Calculated properties

CsAuO (I4/mmm) by r²SCAN -> E_form -0.95 eV/atom